DFT results

TiI4 on beta-Si3N4 (0001) having 6.0 NH2/nm² plus 6.0 NH/nm², not dissociated, surface concentration 0.67E14 cm-2
functional: r2SCAN+rVV10
remark: a bond of the surface opens
d$_{min}$(Ti_ads-N_surf): 1.92 angstrom
closest H···I hydrogen-bonding contact, surface N-H as donor: 2.66 angstrom
largest change in iodine-titanium bond length on adsorption: 0.221 angstrom

Ti(HF)(NH)F* on N/Ti-terminated TiN(100)
functional: rev-vdW-DF2
remark: some starts fell apart, so it may be short-lived
d$_{min}$(Ti–N), adsorbate Ti to surface N: 1.91 angstrom
nearest-neighbour distance from adsorbate Ti to surface Ti: 2.83 angstrom
d$_{min}$(F–Ti), adsorbate F to surface Ti: 2.18 angstrom
d$_{min}$(N–Ti), adsorbate N to surface Ti: 2.05 angstrom
maximum Ti-F bond length within the adsorbate: 2.26 angstrom
r(F–H) within the adsorbate: 0.98 angstrom